DFT results

Ni4Si (space group I4/m), (231) surface, no spin; DFT-r2SCAN; surface energy 2.23 J/m2
Y2ZrO5 (space group Cmcm); DFT-r2SCAN (remark: without LO-TO splitting); highest optical phonon frequency at Γ 704 cm^-1